Calculated properties

r²SCAN run on trigonal N8O6P6Sr3 (space group P-3, #147) finished: wavenumber of the most intense infrared band = 875 cm⁻¹, maximum IR mode intensity = 6607 km/mol, total IR intensity = 23317 km/mol, highest infrared-active longitudinal optical mode frequency = 1273 cm⁻¹